Simulation summary

formula	symmetry	case	theory	remark	result	experiment
B4N2AsP	R3m	2 + 2 superlattice	PET-OMat-S (machine-learned potential)	-	formation enthalpy -0.08 eV atom⁻¹	-
HfGeSi2O8	Pmm2	2 + 2 superlattice	DFT (PBEsol)	-	average electron effective mass 0.40 m_0	-
WS2	-	2D sheet, bilayer, one layer rotated by 180°, S directly above S	HSE06@PBE	-	calculated lowest direct band-gap energy E_dir 2.477 eV	-
NiPtPdTiSi4	Pm, monoclinic	(1+1) SL	DFT (PBE)	-	atomic volume 14.8 A^3/atom	-
MoN	P6_3/mmc, hexagonal	-	DFT (r2SCAN)	-	formation enthalpy -0.50 eV atom⁻¹	MoN (phase not stated): formation enthalpy = -17 kcal/mol
SnHfPbBaO6	P4/mmm, tetragonal	(2+2) SL	SevenNet-0 (machine-learned potential)	-	Hill-averaged shear modulus GH 82.08 GPa; Hill Young's modulus EH 208.8 GPa; second-order elastic constant C11 279.8 GPa; second-order elastic constant C12 89.37 GPa; second-order elastic constant C13 88.08 GPa; second-order elastic constant C33 284.3 GPa	-
TaS2	-	2D sheet	DFT (PBEsol)	-	mean density of states in a window of roughly ±0.2 eV centred on EF 0.741 states/eV per atom	-
CoPtNi	Imm2	-	PET-OMat-S (machine-learned potential)	-	atomic volume 12.6 A^3/atom	-
ZnFeSb2	P-3m1, trigonal	-	DFT (PBE)	-	mean density of states in a window of roughly ±0.4 eV centred on EF 0.795 states/eV per atom; spin polarization P close to the Fermi level -46.02 %; maximum atom-resolved spin moment 1.015 μB	-
AgIn	C2/m	-	DFT (PBEsol)	-	atomic volume 20.2 A^3/atom	-
ScLuLa6	Pmm2, orthorhombic	(1+1) SL	MACE-MPA-0 (machine-learned potential)	-	Hill-averaged shear modulus GH 12.95 GPa; Hill Young's modulus EH 34.27 GPa; Poisson's ratio (Voigt–Reuss–Hill average) 0.323; vL (polycrystal) 2.796 km s⁻¹; polycrystalline transverse sound velocity 1.429 km s⁻¹; Debye temperature from elastic constants 146.5 K	-
Cs2V2I3Br3	P-3m1	2 + 2 superlattice	DFT (r2SCAN)	not the ground state	atomic volume 37.1 A^3/atom	-